r2SCAN+D3(BJ) predicts that the (100) surface of IrO2 (space group P42/mnm) (9.1 Å film) has a workfunction of 6.12 eV.